DFT results

MoO2Cl2 on the fluorinated (001) surface of monoclinic ZrO2 carrying 7.5 bridging F atoms per nm², coverage 0.93 per nm², intact | r2SCAN+rVV10 | shortest bond from adsorbate Cl to surface Zr: 2.61 Å | shortest bond from adsorbate O to surface Zr: 2.25 Å | shortest bond from adsorbate Mo to surface O: 1.94 Å | largest change in Mo-Cl bond length on adsorption: 0.395 Å | largest change in Mo-O bond length on adsorption: 0.080 Å